First-principles data

PBEsol gives Ni$_5$Fe$_2$Mn (C222, no. 21) (+3% biaxial strain parallel to (001), zero out-of-plane strain) an electronic density of states near the Fermi level (within about 0.2 eV) of 0.913 states/eV per atom, a spin polarization near the Fermi level of -53.19 %, a largest on-site spin moment of 3.154 μB, an energy difference ΔE with respect to the unstrained lattice of 25.78 meV atom⁻¹ and an average in-plane stress (σ$_{xx}$ + σ$_{yy}$)/2 (tensile > 0) of 11.86 GPa.
r2SCAN gives Zn$_5$S$_4$Se (R3m, no. 160) a theoretical band gap E$_g$ of 2.00 eV.